{"compound": "In₂Te₂S", "space_group": "C2/m", "method": "r2SCAN+rVV10", "average Bader volume per In atom [Å^3]": 21.7, "average Bader volume per Te atom [Å^3]": 47.4, "average Bader volume per S atom [Å^3]": 34.6}
{"compound": "Sc₆Zn₂CO", "space_group": "Fm3̄m", "method": "r2SCAN", "spectral reflectance R(λ) at 450 nm [%]": 49, "spectral reflectance R(λ) at 550 nm [%]": 48, "spectral reflectance R(λ) at 633 nm [%]": 49, "spectral reflectance R(λ) at 650 nm [%]": 53}